Calculated properties

At the GFN1-xTB (tight binding) level, SnPb3SeTe3 (space group R3m) shows an atomic volume of 27.8 Å³/atom.